- oxygen interstitial (O_i) in low-density amorphous InGaZnO4, density 5.24 g/cc, at a site where it rests at charge 0 as a peroxide ion, with O bonded to Zn at 1.96 Å, Zn at 2.10 Å, In at 2.23 Å, and O bonded to Zn at 2.01 Å, In at 2.32 Å: r2SCAN meta-GGA (remark: a learned potential made the glass; not checked against measurements, and a related check on crystals missed; a single hole may be bound too weakly; one site in one model) (0/1−) defect level below the bottom of the conduction band 0.67 eV, (1−/2−) defect level below the bottom of the conduction band 1.05 eV, (0/1−) defect level above the top of the valence band 0.89 eV, (1−/2−) defect level above the top of the valence band 0.51 eV